Formula, Symmetry, Case, Theory, Remark, Result
intermetallic BaZn₃In, I4mm, -, r2SCAN+SOC, -, DOS within ~0.2 eV of EF 0.552 states/eV per atom
Mn₄BC, I422, -, HSE06, -, average volume per atom 8 Å3/atom
indium aluminum nitride In₂AlN₃, P3̄m1, under 9 GPa, r²SCAN, -, average volume per atom 11 Å3/atom
Ag4CuAl5, P-6m2, -, PBEsol, without LO-TO splitting, highest-frequency Γ mode without LO–TO splitting 300 1/cm
intermetallic Ti₃Zn, Pm3̄n, -, PBEsol+SOC, -, average volume per atom 15 Å3/atom
strontium manganese germanide SrMnGe, P4/nmm, uniaxial strain ∥ [001]: +1%, PBEsol, without LO-TO splitting, highest-frequency Γ mode without LO–TO splitting 281 1/cm
AlB2-type titanium diboride, -, -, r²SCAN, -, lowest optical phonon frequency at Γ (imaginary shown as negative) 520.0 1/cm
MgAg₂GeSe₄, I4̄, -, PET-MAD-S 1.6 (machine-learned potential), -, average volume per atom 26 Å3/atom
intermetallic Li₅Pd, P6̄2m, -, PBEsol, -, lowest optical phonon frequency at Γ (imaginary shown as negative) 120.4 1/cm
calcium lanthanum niobium oxide CaLaNb₂O₆, R32, -, HSE06, -, theoretical energy gap 0.0 eV
Al₃P₂Sb, I4̄m2, "biaxial ε∥ = -2%, (001) plane", PET-OMat-S (machine-learned potential), -, average volume per atom 23 Å3/atom
Sc₂GeSb, R3̄m, -, PBEsol, -, DOS within ~0.2 eV of EF 0.546 states/eV per atom; average band velocity magnitude at EF 5.162 10⁵ m/s
scandium hafnium nitride Sc₂HfN₂, R3̄m, -, r²SCAN, -, DOS within ~0.2 eV of EF 0.514 states/eV per atom; direction-averaged ωp 2.921 eV; intraband plasma frequency ωp (E ∥ c) 2.201 eV; directionally averaged resistivity–mean free path product 19.07 10⁻¹⁶ Ω m²; resistivity–mean free path product in the basal plane 16.17 10⁻¹⁶ Ω m²
InAlSb2, P3m1, -2.25% biaxial strain in the (0001) plane, HSE06, -, theoretical energy gap 1.1 eV
Ga₂Al₂As₃Sb, C2, "biaxial ε∥ = -3%, (001) plane", r2SCAN+rVV10, -, average volume per atom 23 Å3/atom
barium tin sulfide Ba₃SnS₄, Pmm2, under 8 GPa, SG4, doubtful, mean high-frequency relative permittivity 8.127; directionally averaged long-wavelength refractive index 2.851